Computed values

[r²SCAN+D4] KIO2F2(100) surface in Pca21, 12.4 Å film: ionization potential (IP) = 6.5 eV
[PBEsol] MgSnSi2O6(001) surface in C2/c, 10.3 Å film: ionization potential (IP) = 5.9 eV
[r²SCAN+D3(BJ)] Ti2Se3 in P21/m, (010) surface, 5.3 Å film: ionization potential (IP) = 4.9 eV
[HSE06] Fr4HfTe4 (francium hafnium telluride) in I-42m, (110) surface plane, 10.9 Å film: ionization potential (IP) = 4.3 eV
[r²SCAN+SOC] InGaS2Se(010) surface in Cm, 5.7 Å film: ionization potential (IP) = 6.2 eV
[TM] CaPtH4 (calcium platinum hydride) in Immm, (100) surface plane, 5.8 Å film: ionization potential (IP) = 4.9 eV
[PBEsol+D3(BJ)] ZnTe in R-3m, sheet, 2 layers: ionization potential (IP) = 5.1 eV; vs experimental value: ZnTe (F-43m): ionisation energy = 5.79 eV
[r2SCAN] CuCdGaS3 (copper cadmium gallium sulfide) in Cm, (010) surface plane, 7.7 Å film: ionization potential (IP) = 5.4 eV